Computed values

Task: estimate the r2SCAN+SOC result for a W-on-Nb substitution (site 1 of 5) in SnZnNb14 (space group P4/mmm, no. 123) (1 of 28 replaced).
Answer: substitution energy -0.13 eV

Q: What does r2SCAN+rVV10 give for a Re-on-Sb substitution (5-fold site) in stibnite Sb2S3 (1 of 16 replaced)?
A: The substitution energy is 1.63 eV.

Task: estimate the HSE06 hybrid DFT result for a Cr-on-vanadium substitution (site 1 of 3) in NiV5 (space group C2/m, no. 12) (1 of 20 replaced).
Answer: substitution energy 1.40 eV

Q: What does r2SCAN meta-GGA give for Al substituting for Ga (site 3 of 4) in Ga6PSb5 (space group Pmm2) (1 in 24)?
A: The substitution energy is -0.04 eV.

Task: estimate the PET-OMAD-S (machine-learned potential) result for a Sc-on-Ti substitution in In2Cu4TiMg (space group P4/mmm, no. 123) (1 of 4 replaced).
Answer: substitution energy -0.73 eV

Task: estimate the HSE06 hybrid DFT result for a Sr-on-Cs substitution in Zn4CsP3 (space group P4/mmm, no. 123) (1 of 4 replaced) (remark: doubtful: it includes the strain energy of another functional's geometry).
Answer: substitution energy 0.18 eV

Task: estimate the r2SCAN+SOC result for a Ge-on-Ga substitution (site 1 of 3) in Ga3MgCa4 (space group P4/mmm, no. 123) (1 of 12 replaced) (remark: doubtful: it includes the strain energy of another functional's geometry).
Answer: substitution energy -0.30 eV

Q: What does r2SCAN meta-GGA give for a Cu-on-Ga substitution in GaY2Si2 (space group P4/mbm, no. 127) (1 of 6 replaced) (remark: doubtful)?
A: The substitution energy is 0.14 eV.

Task: estimate the r2SCAN meta-GGA result for a W-on-vanadium substitution in VFeO4 (space group I-4m2, no. 119) (1 of 4 replaced).
Answer: substitution energy 1.09 eV

Q: What does SevenNet-0+D3(BJ) (machine-learned potential) give for an As-on-Se substitution (site 4 of 5) in Hf4S2Se5Te (space group Pm, no. 6) (1 of 20 replaced)?
A: The substitution energy is 1.69 eV.

Q: What does GGA-PBEsol give for a Zn-on-In substitution (next to 3 As and 1 P) in Ga3In2P2As3 (space group Cm, no. 8) (1 of 6 replaced)?
A: The substitution energy is 0.05 eV.

Q: What does rVV10 give for a Be-on-In substitution (3-fold site) in In3Se4 (space group R-3m, no. 166) (1 of 12 replaced) (remark: doubtful)?
A: The substitution energy is 0.06 eV.

Task: estimate the LAK result for a Bi-on-Zr substitution in TiZrO4 (space group P2/c, no. 13) (1 of 4 replaced) (remark: doubtful: it includes the strain energy of another functional's geometry).
Answer: substitution energy 8.43 eV

Task: estimate the GGA-PBEsol result for a Na-on-Ti substitution in D019 InTi3 (1 of 18 replaced).
Answer: substitution energy 2.02 eV

Q: What does HSE06 hybrid DFT give for Si substituting for Al in TiNbMoAl (space group P4mm) (1 in 8)?
A: The substitution energy is -0.38 eV.

Task: estimate the PET-OMat-S (machine-learned potential) result for a Mg-on-Nb substitution in Nb3Te4 (space group P63/m, no. 176) (1 of 18 replaced).
Answer: substitution energy 0.49 eV

Q: What does r2SCAN meta-GGA give for an In-on-Bi substitution in BiGa5Sr5 (space group P-6m2, no. 187) (1 of 4 replaced)?
A: The substitution energy is 1.14 eV.

Q: What does r2SCAN meta-GGA give for a Te-on-As substitution in AlB3P3As (space group Pm, no. 6) (1 of 8 replaced)?
A: The substitution energy is 2.42 eV.

Task: estimate the PET-OMat-S (machine-learned potential) result for Se substituting for I in H6AlO4I (space group C2/c) (1 in 4).
Answer: substitution energy 1.97 eV

Q: What does HSE06 hybrid DFT give for a N-on-O substitution in Cu7SrO12 (space group Im-3, no. 204) (1 of 24 replaced) (remark: doubtful: the cells may differ in a second way, such as a distortion that only some of them made, so their differences needn't come from the stated change)?
A: The substitution energy is 3.04 eV.

Q: What does GGA-PBEsol give for a Be-on-Si substitution (12-fold site) in TiSi2 (space group C2/c, no. 15) (1 of 20 replaced)?
A: The substitution energy is 0.16 eV.

Task: estimate the GGA-PBEsol result for an Y-on-Ta substitution in Ta2Ba3O7 (space group I4/mmm, no. 139) (1 of 4 replaced).
Answer: substitution energy -2.28 eV

Task: estimate the HSE06 hybrid DFT result for a Na-on-In substitution in tetragonal InAgSe2 (1 of 8 replaced) (remark: doubtful: it includes the strain energy of another functional's geometry).
Answer: substitution energy 2.03 eV

Q: What does SevenNet-0 (machine-learned potential) give for an As-on-Se substitution in GaAuSe2 (space group P42/m, no. 84) (1 of 16 replaced)?
A: The substitution energy is 0.62 eV.